Computed values

Q: What does r2SCAN meta-GGA give for MoLiO<sub>2</sub> (F-43m)?
A: The E<sub>f</sub> is -2.06 eV per atom.

Q: What does DFT (PBE) give for nickel cobalt sulfide (Fd-3m)?
A: The E<sub>f</sub> is -0.48 eV per atom.

Task: estimate the r2SCAN+rVV10 result for Ni<sub>3</sub>Ca<sub>2</sub>O<sub>6</sub> (C2/m).
Answer: E<sub>f</sub> -1.87 eV per atom

Task: estimate the HSE06 hybrid DFT result for LuNaSe<sub>2</sub> (R-3m).
Answer: E<sub>f</sub> -1.86 eV per atom

Q: What does r2SCAN+U+rVV10 give for CrAsF<sub>8</sub> (C2/c)?
A: The E<sub>f</sub> is -2.51 eV per atom.

Q: What does r2SCAN meta-GGA give for HgSrO<sub>2</sub> (P6<sub>3</sub>/mmc)?
A: The E<sub>f</sub> is -1.85 eV per atom.

Task: estimate the DFT (PBE) result for Rb<sub>3</sub>Sb<sub>2</sub>Br<sub>9</sub> (P-3m1).
Answer: E<sub>f</sub> -1.16 eV per atom

Task: estimate the HSE06 hybrid DFT result for beta-strontium cyanamide.
Answer: E<sub>f</sub> -0.86 eV per atom
In experiments on SrCN2 (phase not stated), the formation enthalpy is -72.5 kcal/mol (298 K).